DFT results

| formula | system | method | remark | trap energy ET − EV for the +1/0 transition, with respect to the Si0.75Ge0.25 valence band [eV] |
|---|---|---|---|---|
| interstitial H near the interface of nitrided SiO2 on Si0.75Ge0.25(110) strained to Si | 0.5 Å into the amorphous SiO2 from interface 1, bonded to 1 N at charge +1, bonded to 1 Si at charge -1 | HISS | one site in one model; one charge is only metastable; the H stays a proton, with its electrons on the stack's own atoms; the same calculation in HSE06 missed its lab check | 1.59 |